r²SCAN gives MoPO4 [Cmcm] a highest magnetic moment on any atom of 1.64 Bohr magnetons, a saturation magnetization of 0.00 T and an energy of the lowest non-ferromagnetic order relative to the ferromagnetic state of -85 meV per magnetic atom.